Simulation summary

SCAN run on Hf2S4Br3Cl (P1) (remark: doubtful: it includes the strain energy of another functional's geometry) finished: formation energy per atom = -1.44 eV atom⁻¹
r2SCAN+rVV10 run on BaCuAgO2 (C2/c) finished: formation energy per atom = -1.43 eV atom⁻¹
rev-vdW-DF2 run on SnC2N2Se2 (P-1) (remark: doubtful: it includes the strain energy of another functional's geometry) finished: formation energy per atom = 0.24 eV atom⁻¹
RPA@r2SCAN run on Pt2CuAl3 (P-3m1) (remark: doubtful: it includes the strain energy of another functional's geometry) finished: formation energy per atom = -0.78 eV atom⁻¹
MS2 run on InGa2P2Sb (Imm2) finished: formation energy per atom = -0.19 eV atom⁻¹
r2SCAN meta-GGA run on K5AuO2S (P4/mmm) finished: formation energy per atom = -1.21 eV atom⁻¹
vdW-DF-cx run on Sn2Pb3Se2Te3 (R3m) finished: formation energy per atom = -0.43 eV atom⁻¹
MACE-MPA-0 (machine-learned potential) run on CdHgS2 (Pmc21) finished: formation energy per atom = -0.39 eV atom⁻¹
BLYP run on SnHg4Se2Te3 (Cm) (remark: doubtful: it includes the strain energy of another functional's geometry) finished: formation energy per atom = 0.09 eV atom⁻¹
r2SCAN+D3(BJ) run on RbNaLi2Te2 (P4mm) finished: formation energy per atom = -1.19 eV atom⁻¹
PET-OMat-S (machine-learned potential) run on Cd4HgS4Se (R3m) finished: formation energy per atom = -0.53 eV atom⁻¹
LAK run on Sc4P3Se (I4/mmm) finished: formation energy per atom = -1.67 eV atom⁻¹
HSE06 hybrid DFT run on KNa2Cu3P2 (R-3m) finished: formation energy per atom = -0.42 eV atom⁻¹
r2SCAN+D3(BJ) run on BaGaSi (P-6m2) finished: formation energy per atom = -0.57 eV atom⁻¹
DFT-LDA run on Ga2PSb (R3m) finished: formation energy per atom = -0.21 eV atom⁻¹
rSCAN run on K2NaI2Br (Immm) (remark: doubtful: it includes the strain energy of another functional's geometry) finished: formation energy per atom = -1.80 eV atom⁻¹
r2SCAN meta-GGA run on Mo2Ru2CN (Imm2) finished: formation energy per atom = 0.10 eV atom⁻¹
r2SCAN meta-GGA run on MgSc3Pt2 (P4/mmm) finished: formation energy per atom = -0.93 eV atom⁻¹
GGA-PBEsol run on Ru2Co (P63/mmc) finished: formation energy per atom = 0.26 eV atom⁻¹
HSE06 hybrid DFT run on HfTiN2S (I4mm) finished: formation energy per atom = -1.56 eV atom⁻¹
DFT-LDA run on BaRhCoP2 (I-4m2) finished: formation energy per atom = -0.98 eV atom⁻¹
HSE06 hybrid DFT run on BePb2Zn2Te5 (R3m) finished: formation energy per atom = -0.39 eV atom⁻¹
HSE06 hybrid DFT run on Ca2MgTeO6 (C2/m) finished: formation energy per atom = -2.41 eV atom⁻¹
PET-OMat-S (machine-learned potential) run on LuAlSi (Cmcm) finished: formation energy per atom = -0.56 eV atom⁻¹